Calculated properties

Q: What does r²SCAN+rVV10 give for a surface Al atom (bonded to 3 N, and to N of the adsorbate; 0.1 Å below the adsorbate-free surface's top heavy atom) beside intact adsorbed N2 on bare AlN(10-10) (coverage 1.08 per nm²)?
A: The smallest bonded Al–N distance is 1.77 Å, the longest Al–N bond length is 1.85 Å and the Al–N bond length to the adsorbate is 2.13 Å.